Computed values

We ran rev-vdW-DF2 on the reaction IrCp(CO)2* + O* → Ir(cyclo[CCHCHCHCH])(CO)2* + OH* on Ir(211) precovered with 7.7 O per nm² (cell cross-section 1.82 nm^2) (remark: this method missed its lab check on clean surfaces' barriers; the clean surface's cell may differ in width) and found that its transition-state energy relative to that on the clean surface, both referenced to the gas phase is 3.07 eV. We ran RPBE//rev-vdW-DF2 on the reaction chd* → cyclo[CH2CHCHCHCHCH]* + H* on Mo(110) precovered with 2.3 (EtCp) per nm² (1.75 nm² cell, chd: 1,3-cyclohexadiene) (remark: the clean surface's cell may differ in width) and found that its transition-state energy relative to that on the clean surface, both referenced to the gas phase is 2.28 eV. We ran optB88-vdW//rev-vdW-DF2 on the reaction SiH* → H* + Si* on Si-terminated Mo3Si(110) precovered with 8.9 C per nm² (1.35 nm² cell) (remark: the same calculation in rev-vdW-DF2 missed its lab check on clean surfaces' barriers; the barrier may be far too high, as the path may not begin at the reactant's lowest pose; the surface itself rearranges; the layer rearranges into a higher form than its reference, and a lower one may exist; may include a further rebuilding of the surface) and found that its transition-state energy relative to that on the clean surface, both referenced to the gas phase is 1.31 eV. When the reaction Ru(C2H5)Cp(CO)2* → Ru(C2H5)(CO)2* + (Cp)* on Ru(0001) precovered with 5.0 C2H5 per nm² (cell cross-section 1.59 nm^2) is calculated with optB88-vdW//rev-vdW-DF2 (remark: the same calculation in rev-vdW-DF2 missed its lab check on clean surfaces' barriers; the layer rearranges into a higher form than its reference, and a lower one may exist; the search may have missed a lower arrangement of the layer; only an estimate, as no saddle converged; it binds differently on the clean surface; the clean surface's value is doubtful), the transition-state energy relative to that on the clean surface, both referenced to the gas phase is 2.62 eV.